First-principles data

DD-PBE0 predicts that the O-site F dopant in a-InGaZnO₄ (270 K/ps quench) (at an O site originally bonded to Ga at 1.80 Å, In at 2.16 Å, In at 2.17 Å) (remark: a learned potential made the glass; not checked against measurements; one site in one model; one of its charges may have a lower form; includes a lasting rearrangement of the glass) has a transition level below conduction band (+1/-1) of -0.06 eV.